| Crystal | Space group | Functional | Average Drude plasma frequency [eV] |
|---|---|---|---|
| C15 HfW2 | Fd-3m | r²SCAN+rVV10, from the Fermi surface | 4.71 |
| AlGa₄Co | #140 | r²SCAN, from the Fermi surface | 2.94 |
| Pt₂NiTa | #139 | r²SCAN, from the Fermi surface | 4.57 |
| NiLaGe₂ | #63 | r²SCAN, from the Fermi surface | 4.18 |